formula	case	functional	remark	result
amorphous SiO2 with 4.1 OH per nm²	reaction O-H* + Ru(chd)(CO)3 → O-Ru(CO)3(chd·H)* (Ru(chd)(CO)3 = tricarbonyl(1,3-cyclohexadiene)ruthenium) at a full inhibitor layer of (dimethylamino)trimethylsilane (bound by SiMe3(NMe2) + H* → SiC3H9* + C2H7N; 2.8 per nm²), less one molecule per cell,, 1.45 nm² cell, gas at 10 Pa	transition-state theory on ωB97M-V//r2SCAN+rVV10	not checked against measurements; one patch of a glass that a learned potential made; the product can fall back, so it assumes a further step that takes 1 s; the slab has a lower form; with estimated vibrations	log10 of the net rate per site in s⁻¹, ignoring competing reactions (150 °C) -15.4; log10 of the net rate per site in s⁻¹, ignoring competing reactions (250 °C) -14.5; log10 of the net rate per site in s⁻¹, ignoring competing reactions (350 °C) -14.6
amorphous Si3N4 with 4.3 NH2 and 4.3 NH per nm²	reaction [C2F3O2]* + MoCl5 → Cl* + [C2F3O2]MoCl4 at a full inhibitor layer of CF3COOH (bound by CF3COOH + NH2* → C2O2F3* + NH3; 3.4 per nm²), less one molecule per cell,, 1.16 nm² cell, gas at 10 Pa	transition-state theory on rev-vdW-DF2//r2SCAN+rVV10	not checked against measurements; its edge-sharing tetrahedra may be unusually reactive; one patch of a glass that a learned potential made; the slab has a lower form; with estimated vibrations	log10 of the rate constant of the reaction from the adsorbed state in s⁻¹ (400 °C) -4.4
OH-terminated m-HfO2(-111) (terminal OH: 2.3 nm⁻², bridging OH: 2.3 nm⁻²)	Hf atom (in C6H16HfN2; bonded to 2 N, and to 3 O of the surface) of the adsorbed product of the step O-H* + O-Hf(NEtMe)3* → (O)2Hf(NEtMe)2* + HNEtMe (earlier: Hf(NEtMe)4 binds at O-H and loses NEtMe as HNEtMe), adsorbed at an areal density of 0.76/nm²	r2SCAN ΔSCF on r2SCAN+rVV10 geometries	its lab check passed, but had no case like this; its calibration, in a metal, may not carry over; the product may have lower forms; less sure for a transition metal in a compound	core-level Hf 4f7/2 binding energy (from the vacuum level of the adsorbate-free surface, calibrated to one measured line) 20.57 eV
N(CH3)2* → CH3NCH2* + H* on the Si/Ti-terminated C54-TiSi2(131) surface (lattice parameters a < b < c)	-	harmonic transition-state theory on r2SCAN+rVV10//rev-vdW-DF2	the same calculation in rev-vdW-DF2 missed its lab check on barriers	log10 of the forward rate constant in s⁻¹ (200 °C) 1.7; log10 of the forward rate constant in s⁻¹ (300 °C) 3.4; log10 of the forward rate constant in s⁻¹ (400 °C) 4.6; log10 of the backward rate constant in s⁻¹ (300 °C, per site at unit coverages) 3.8